Calculated properties

r2SCAN meta-GGA run on beta-Si3N4 in P63/m, Si on N's site next to Si on N's site, charge -2, on the N site with 3 Si at 1.73 to 1.74 Å, atom: Si with 3 Si at 2.15 to 2.20 Å, part of the defect finished: QTAIM atomic charge of Si in the ground state = 0.91 e, Bader charge difference Δq of Si (defective minus pristine crystal) = -2.17 e